Calculated properties

1. β-(AlxIn1−x)2O3 (x = 0.75)/β-Al0.25In0.25Ga1.5O3 heterojunction (substrate: β-Ga2O3(001)): a dielectric-dependent hybrid + spin-orbit coupling (remark: this method failed a lab check: barrier for holes) valence band offset of β-Al1.5In0.5O3 with respect to β-Al0.25In0.25Ga1.5O3 -0.262 eV
2. BaSnO3/SrHfO3 on SrHfO3(001): a dielectric-dependent hybrid + spin-orbit coupling valence band offset of BaSnO3 with respect to SrHfO3 -0.0703 eV, calculated Eg(BaSnO3) 3.26 eV, calculated Eg(SrHfO3) 6.44 eV
3. β-(InxGa1−x)2O3 (x = 0.25)/β-(AlxGa1−x)2O3 (x = 0.25) heterojunction (substrate: β-Al0.25In0.25Ga1.5O3(001)): a dielectric-dependent hybrid + spin-orbit coupling (remark: this method failed a lab check: barrier for holes) valence band offset of β-In0.5Ga1.5O3 with respect to β-Al0.5Ga1.5O3 -0.000504 eV
4. Zn0.625Cd0.375S0.5625Se0.4375/In0.125Al0.875As0.6875P0.3125 heterojunction (substrate: Ge(110)): HSE06 + spin-orbit coupling valence band offset of Zn0.625Cd0.375S0.5625Se0.4375 with respect to In0.125Al0.875As0.6875P0.3125 -0.682 eV, calculated Eg(Zn0.625Cd0.375S0.5625Se0.4375) 2.27 eV, calculated Eg(In0.125Al0.875As0.6875P0.3125) 1.99 eV
5. Al0.1875Ga0.8125N/Al0.875Ga0.125N on Al0.1875Ga0.8125N(10−10): HSE06 + spin-orbit coupling (remark: this method failed a lab check: barrier for holes) valence band offset of Al0.1875Ga0.8125N with respect to Al0.875Ga0.125N 0.495 eV
6. β-Ga2O3/β-Al1.25In0.5Ga0.25O3 heterojunction (substrate: β-Ga2O3(010)): a dielectric-dependent hybrid + spin-orbit coupling (remark: this method failed a lab check: barrier for holes) valence band offset of β-Ga2O3 with respect to β-Al1.25In0.5Ga0.25O3 0.121 eV
7. AlSb/Hg0.1875Zn0.8125Se0.25Te0.75 on AlSb(110): HSE06 + spin-orbit coupling valence band offset of AlSb with respect to Hg0.1875Zn0.8125Se0.25Te0.75 0.312 eV, calculated Eg(AlSb) 1.54 eV, calculated Eg(Hg0.1875Zn0.8125Se0.25Te0.75) 1.15 eV
8. Ca0.5Pb0.5Zr0.5Hf0.5O3/LaAlxSc1−xO3 (x = 0.5) heterojunction (substrate: KTaO3(001)): a dielectric-dependent hybrid + spin-orbit coupling valence band offset of Ca0.5Pb0.5Zr0.5Hf0.5O3 with respect to LaAl0.5Sc0.5O3 1.04 eV, calculated Eg(Ca0.5Pb0.5Zr0.5Hf0.5O3) 4.44 eV, calculated Eg(LaAl0.5Sc0.5O3) 6.23 eV
9. LaLuO3/La0.5Bi0.5Ga0.25Lu0.75O3 on BaZr0.25Hf0.75O3(001): a dielectric-dependent hybrid + spin-orbit coupling valence band offset of LaLuO3 with respect to La0.5Bi0.5Ga0.25Lu0.75O3 -0.167 eV, calculated Eg(LaLuO3) 6.56 eV, calculated Eg(La0.5Bi0.5Ga0.25Lu0.75O3) 4.21 eV
10. MgxZn1−xO (x = 0.375)/ZnO heterojunction (substrate: GaN(0001)): HSE06 + spin-orbit coupling (remark: this method failed a lab check: barrier for holes) valence band offset of Mg0.375Zn0.625O with respect to ZnO -0.364 eV
11. Hg0.125Zn0.875Se0.9375Te0.0625/Ge heterojunction (substrate: GaAs(110)): HSE06 + spin-orbit coupling valence band offset of Hg0.125Zn0.875Se0.9375Te0.0625 with respect to Ge -1.12 eV, calculated Eg(Hg0.125Zn0.875Se0.9375Te0.0625) 1.75 eV, calculated Eg(Ge) 0.711 eV
12. GaN/In0.0625Al0.8125Ga0.125N on GaN(10−10): HSE06 + spin-orbit coupling (remark: this method failed a lab check: barrier for holes) valence band offset of GaN with respect to In0.0625Al0.8125Ga0.125N 0.465 eV
13. YScO3/PbZr0.25Ti0.75O3 on BiScO3(001): a dielectric-dependent hybrid + spin-orbit coupling valence band offset of YScO3 with respect to PbZr0.25Ti0.75O3 -0.887 eV, calculated Eg(YScO3) 6.38 eV, calculated Eg(PbZr0.25Ti0.75O3) 2.49 eV
14. Al0.4375Ga0.5625N/In0.125Al0.875N on GaN(0001): HSE06 + spin-orbit coupling (remark: this method failed a lab check: barrier for holes) valence band offset of Al0.4375Ga0.5625N with respect to In0.125Al0.875N 0.200 eV
15. β-AlGaO3/β-(AlxGa1−x)2O3 (x = 0.625) heterojunction (substrate: β-Al1.25Ga0.75O3(010)): a dielectric-dependent hybrid + spin-orbit coupling (remark: this method failed a lab check: barrier for holes) valence band offset of β-AlGaO3 with respect to β-Al1.25Ga0.75O3 0.0711 eV
16. Mg0.375Cd0.125Zn0.5O/CdxZn1−xO (x = 0.125) heterojunction (substrate: Cd0.125Zn0.875O(10−10)): HSE06 + spin-orbit coupling (remark: this method failed a lab check: barrier for holes) valence band offset of Mg0.375Cd0.125Zn0.5O with respect to Cd0.125Zn0.875O -0.364 eV
17. β-Al0.5In0.25Ga1.25O3/β-AlInxGa1−xO3 (x = 0.25) heterojunction (substrate: β-Al0.5In0.25Ga1.25O3(001)): a dielectric-dependent hybrid + spin-orbit coupling (remark: this method failed a lab check: barrier for holes) valence band offset of β-Al0.5In0.25Ga1.25O3 with respect to β-AlIn0.25Ga0.75O3 0.205 eV
18. β-Al0.5In0.25Ga1.25O3/β-Al0.5In0.5GaO3 on β-Al0.5In0.5GaO3(001): a dielectric-dependent hybrid + spin-orbit coupling (remark: this method failed a lab check: barrier for holes) valence band offset of β-Al0.5In0.25Ga1.25O3 with respect to β-Al0.5In0.5GaO3 -0.0804 eV
19. β-In0.25Ga1.75O3/β-Al0.5In0.5GaO3 on β-Ga2O3(001): a dielectric-dependent hybrid + spin-orbit coupling (remark: this method failed a lab check: barrier for holes) valence band offset of β-In0.25Ga1.75O3 with respect to β-Al0.5In0.5GaO3 -0.165 eV
20. NaTaO3/Ca0.5Pb0.5Hf0.25Ge0.75O3 heterojunction (substrate: LaGaO3(001)): a dielectric-dependent hybrid + spin-orbit coupling valence band offset of NaTaO3 with respect to Ca0.5Pb0.5Hf0.25Ge0.75O3 -1.43 eV, calculated Eg(NaTaO3) 4.48 eV, calculated Eg(Ca0.5Pb0.5Hf0.25Ge0.75O3) 3.51 eV
21. KxNa1−xNbO3 (x = 0.5)/LaxY1−xScO3 (x = 0.5) heterojunction (substrate: LaScO3(001)): a dielectric-dependent hybrid + spin-orbit coupling valence band offset of K0.5Na0.5NbO3 with respect to La0.5Y0.5ScO3 0.295 eV, calculated Eg(K0.5Na0.5NbO3) 2.84 eV, calculated Eg(La0.5Y0.5ScO3) 6.18 eV
22. LaGaxSc1−xO3 (x = 0.75)/LaScO3 heterojunction (substrate: K0.5Ag0.5TaO3(001)): a dielectric-dependent hybrid + spin-orbit coupling valence band offset of LaGa0.75Sc0.25O3 with respect to LaScO3 -0.0406 eV, calculated Eg(LaGa0.75Sc0.25O3) 6.40 eV, calculated Eg(LaScO3) 6.21 eV
23. In0.0625Al0.1875Ga0.75N/GaN on GaN(0001): HSE06 + spin-orbit coupling (remark: this method failed a lab check: barrier for holes) valence band offset of In0.0625Al0.1875Ga0.75N with respect to GaN -0.0514 eV
24. Ba0.5Pb0.5Zr0.25Hf0.75O3/SrZrO3 heterojunction (substrate: BaSnO3(001)): a dielectric-dependent hybrid + spin-orbit coupling valence band offset of Ba0.5Pb0.5Zr0.25Hf0.75O3 with respect to SrZrO3 0.864 eV, calculated Eg(Ba0.5Pb0.5Zr0.25Hf0.75O3) 4.43 eV, calculated Eg(SrZrO3) 5.92 eV
25. InxAl1−xN (x = 0.125)/AlxGa1−xN (x = 0.75) heterojunction (substrate: AlN(0001)): HSE06 + spin-orbit coupling (remark: this method failed a lab check: barrier for holes) valence band offset of In0.125Al0.875N with respect to Al0.75Ga0.25N 0.213 eV
26. β-Al0.25In0.5Ga1.25O3/β-AlInxGa1−xO3 (x = 0.25) heterojunction (substrate: β-Ga2O3(010)): a dielectric-dependent hybrid + spin-orbit coupling (remark: this method failed a lab check: barrier for holes) valence band offset of β-Al0.25In0.5Ga1.25O3 with respect to β-AlIn0.25Ga0.75O3 0.189 eV
27. β-(InxGa1−x)2O3 (x = 0.125)/β-(AlxGa1−x)2O3 (x = 0.375) heterojunction (substrate: β-Ga2O3(−201)): a dielectric-dependent hybrid + spin-orbit coupling (remark: this method failed a lab check: barrier for holes) valence band offset of β-In0.25Ga1.75O3 with respect to β-Al0.75Ga1.25O3 0.243 eV
28. InxAl1−xN (x = 0.0625)/AlN heterojunction (substrate: AlN(10−10)): HSE06 + spin-orbit coupling (remark: this method failed a lab check: barrier for holes) valence band offset of In0.0625Al0.9375N with respect to AlN 0.139 eV
29. In0.0625Al0.3125Ga0.625N/GaN heterojunction (substrate: GaN(0001)): HSE06 + spin-orbit coupling (remark: this method failed a lab check: barrier for holes) valence band offset of In0.0625Al0.3125Ga0.625N with respect to GaN -0.0837 eV
30. SrSnO3/Ba0.5Pb0.5ZrO3 on SrSnO3(001): a dielectric-dependent hybrid + spin-orbit coupling valence band offset of SrSnO3 with respect to Ba0.5Pb0.5ZrO3 -1.16 eV, calculated Eg(SrSnO3) 4.28 eV, calculated Eg(Ba0.5Pb0.5ZrO3) 4.03 eV
31. β-AlxIn1−xGaO3 (x = 0.75)/β-Al1.5In0.25Ga0.25O3 heterojunction (substrate: β-Al0.75In0.25GaO3(010)): a dielectric-dependent hybrid + spin-orbit coupling (remark: this method failed a lab check: barrier for holes) valence band offset of β-Al0.75In0.25GaO3 with respect to β-Al1.5In0.25Ga0.25O3 0.180 eV
32. AlxGa1−xN (x = 0.625)/GaN heterojunction (substrate: GaN(0001)): HSE06 + spin-orbit coupling (remark: this method failed a lab check: barrier for holes) valence band offset of Al0.625Ga0.375N with respect to GaN -0.362 eV